Calculations on Mn substituting for Ru in marcasite-type RuP2 in Pnnm (1 in 8) with r²SCAN+rVV10 yield a substitution energy of 0.89 eV.
With AM05, we obtain for a phosphorus atom occupying a sulfur lattice site in O3-type CrNaS2 in R-3m, rhombohedral (1 in 14) (remark: doubtful: it includes the strain energy of another functional's geometry) a substitution energy of 2.16 eV.
With GGA-PBEsol, we obtain for a gallium atom occupying an indium lattice site in In2Pt8As in P4/mmm, tetragonal (1 in 8) a substitution energy of -0.11 eV.
Calculations on an arsenic atom occupying a nitrogen lattice site in Ti2CN in I4_1/amd, tetragonal (1 in 8) with GGA-PBEsol (remark: doubtful: it includes the strain energy of another functional's geometry) yield a substitution energy of 5.41 eV.
With GGA-PBE, we obtain for a nitrogen atom occupying an oxygen lattice site (site 1 of 2) in ordered Sn0.5Si0.5O2 in C222_1, orthorhombic (1 in 16) a substitution energy of 4.86 eV.
Calculations on a tungsten atom occupying a molybdenum lattice site in gamma-MoC in P-6m2, hexagonal (1 in 18) with MACE-MPA-0 (machine-learned potential) yield a substitution energy of -0.07 eV.
Calculations on a gallium atom occupying a cadmium lattice site in ordered CdTe0.5Se0.5 in P-4m2, tetragonal (1 in 16) with r²SCAN+rVV10 (remark: doubtful) yield a substitution energy of 1.00 eV.
Calculations on Zn substituting for Li (3-fold site) in LiCaSn in P-6m2 (1 in 12) with rev-vdW-DF2 (remark: doubtful: it includes the strain energy of another functional's geometry) yield a substitution energy of -0.04 eV.